Calculated properties

Al₃NiCu₂ (space group P4/mmm, No. 123) / PET-OMat-S (machine-learned potential) / elastic modulus C44 87.22 GPa / Hill-averaged Poisson ratio 0.358 / longitudinal wave velocity of the polycrystalline aggregate 5.698 km s⁻¹ / transverse acoustic velocity vT in polycrystalline form 2.682 km s⁻¹ / Debye temperature from elastic constants 384.5 K
WNbS₂Se₂ (space group Pm, No. 6), +0.8% biaxial strain in the (001) plane / r2SCAN+D3(BJ) / a-axis lattice constant 5.779 Å / cell length b 3.332 Å / unit-cell parameter c 12.60 Å / D_calc 6.827 g cm⁻³ / average nearest-neighbor distance 2.478 Å / shortest S–X distance (X in the first shell) 2.426 Å
Sb4Se3 (space group R-3m), -3% biaxial strain in the (0001) plane / HSE06+D3(BJ) / volume 26 Å3/atom
NiYb₂BaO₅ (space group Immm, No. 71), -0.75% uniaxial strain along [001] / hybrid DFT (HSE06) (remark: 4f levels left out) / theoretical E_gap 3.3 eV
1T-niobium disulfide / rev-vdW-DF2 / formation energy per atom -1.2 eV per atom [lab value: NbS2 (phase not stated): formation enthalpy = -356 kJ/mol, or -1.23 eV/atom (298.15 K)]
Li2AlBSe4 (space group I-4) / RPA@r2SCAN (remark: doubtful: it includes the strain energy of another functional's geometry) / formation energy per atom -1.0 eV per atom
C₂₀H₁₇ClN₂O₄ (space group P1, No. 1), at 4 GPa / rVV10 / theoretical E_gap 2.9 eV
Cd2PbS3 (space group P-3m1), on the lattice of Mg2PbS3 / hybrid DFT (HSE06) / theoretical E_gap 1.2 eV
MnCaNa₂P₂O₈ (space group P3̄m1, No. 164) / PBEsol+DMFT / largest long-lived d-shell local moment in the paramagnetic state 4.844 μ_B / instantaneous d-shell moment (maximum over sites) 4.859 μ_B
TiMnAu6 (space group C2/m) / DFT (PBEsol) / volume 16 Å3/atom
InBN₂ (space group P3m1, No. 156) / GW (G0W0 from r2SCAN) / theoretical E_gap 1.8 eV
Al₃Co₄W (space group I4/mmm, No. 139) / PET-OMat-S (machine-learned potential) / Voigt–Reuss–Hill shear modulus 92.74 GPa / aggregate Young's modulus Y (VRH) 238.0 GPa / elastic modulus C11 338.9 GPa / elastic modulus C12 78.40 GPa / elastic modulus C13 140.2 GPa / elastic modulus C33 252.2 GPa